vacancy-ordered double perovskite Cs2I6Sn (-1% strain applied along the [001] axis) was studied in r²SCAN, where its energy relative to the unstrained cell equals 0.136 meV/atom and its uniaxial stress, positive in tension equals -0.090 GPa.
Within SevenNet-0 (machine-learned potential), CuAlO2 [P3m1] is found to have an energy of formation of -1.7 eV/atom.